Computed values

r2SCAN gives N on O's site in amorphous InGaZnO4 of low density (4.75 g/cm³) (charge -1, as a nitride ion, with N bonded to Ga at 1.86 Å, In at 2.11 Å, In at 2.19 Å, Ga at 2.22 Å) (remark: a learned potential made the glass) a highest harmonic vibrational frequency of the defect atoms (host fixed) of 729 cm^-1 and an atoms-in-molecules (AIM) charge on that nitrogen atom of -1.54 e.

r2SCAN gives nitrogen incorporated in place of oxygen in an amorphous oxide of In, Ga and Zn in the atomic ratio 2:1:1 (charge -1, as a nitride ion, with N bonded to Ga at 1.83 Å, Ga at 1.86 Å, Zn at 1.99 Å, In at 2.08 Å) (remark: a learned potential made the glass) a highest harmonic vibrational frequency of the defect atoms (host fixed) of 805 cm^-1 and an atoms-in-molecules (AIM) charge on that nitrogen atom of -1.60 e.

r2SCAN gives chlorine incorporated in place of oxygen in an amorphous oxide of In, Ga and Zn in the atomic ratio 4:2:3 (charge +1, as a chloride ion, with Cl bonded to In at 2.46 Å, In at 2.74 Å) (remark: a learned potential made the glass) a highest harmonic vibrational frequency of the defect atoms (host fixed) of 268 cm^-1 and an atoms-in-molecules (AIM) charge on that chlorine atom of -0.66 e.

r2SCAN predicts that fluorine incorporated in place of oxygen in an amorphous oxide of In, Ga and Zn in the atomic ratio 3:1:2 (charge -1, as a fluoride ion, with two electrons trapped near it, with F bonded to In at 2.13 Å, In at 2.25 Å, In at 2.45 Å) (remark: a learned potential made the glass; in a larger cell the conduction band may take its electrons) has a highest harmonic vibrational frequency of the defect atoms (host fixed) of 368 cm^-1 and an atoms-in-molecules (AIM) charge on that fluorine atom of -0.82 e.

r2SCAN gives interstitial F in amorphous In-Ga-Zn-O with an In:Ga:Zn atomic ratio of 1:1:2 (fluorine incorporated as fluoride, bridging gallium (1.90 Å) and indium (2.22 Å), defect charge -1) (remark: a learned potential made the glass) a highest harmonic vibrational frequency of the defect atoms (host fixed) of 436 cm^-1 and an atoms-in-molecules (AIM) charge on that fluorine atom of -0.79 e.

r2SCAN gives fluorine incorporated in place of oxygen in an amorphous oxide of In, Ga and Zn in the atomic ratio 1:1:4 (charge -1, as a fluoride ion, with two electrons trapped near it, with F bonded to Zn at 1.99 Å, Zn at 2.01 Å, Ga at 2.23 Å) (remark: a learned potential made the glass; in a larger cell the conduction band may take its electrons) a highest harmonic vibrational frequency of the defect atoms (host fixed) of 375 cm^-1 and an atoms-in-molecules (AIM) charge on that fluorine atom of -0.79 e.

r2SCAN gives chlorine incorporated in place of oxygen in an amorphous oxide of In, Ga and Zn in the atomic ratio 5:1:3 (charge -1, as a chloride ion, with two electrons trapped near it, with Cl bonded to Zn at 2.26 Å, Ga at 2.29 Å, In at 2.69 Å) (remark: a learned potential made the glass; in a larger cell the conduction band may take its electrons) a highest harmonic vibrational frequency of the defect atoms (host fixed) of 339 cm^-1 and an atoms-in-molecules (AIM) charge on that chlorine atom of -0.67 e.

r2SCAN gives absorbed moisture (a single H2O, molecular or as two -OH groups) in amorphous indium-gallium-zinc oxide with a metal atom ratio of 4:1:1 (charge 0, as two hydroxyls, with O bonded to In at 2.06 Å, In at 2.18 Å, and O bonded to Zn at 1.98 Å, In at 2.10 Å) (remark: a learned potential made the glass) a highest harmonic vibrational frequency of the defect atoms (host fixed) of 2973 cm^-1 and an average Bader charge of those O atoms of -1.29 e.